Computed values

Within r2SCAN with HSE06 band edges, HfSn on GaP(001) (remark: this method failed its lab check) is found to have an n-SBH of 0.95 eV and a p-SBH of 1.28 eV.